At the scalar-relativistic LDA level, a two-atom system of uncharged Si and Cs in free space (lowest-energy electronic solution found, vs. two non-interacting atoms) (remark: not checked against measurements) shows an interaction energy ΔE_int at 2 Å of 2.604 eV, an interaction energy ΔE_int at 2.2 Å of 0.564 eV, an interaction energy ΔE_int at 2.4 Å of -0.388 eV, an interaction energy ΔE_int at 2.6 Å of -1.200 eV and an interaction energy ΔE_int at 2.8 Å of -1.694 eV.